First-principles data

Task: estimate the LDA result for YNb2V4Sn6 [C222] (remark: doubtful: it includes the strain energy of another functional's geometry).
Answer: mixing enthalpy with respect to P6/mmm YNb6Sn6 and P6/mmm YV6Sn6 18.49 meV/atom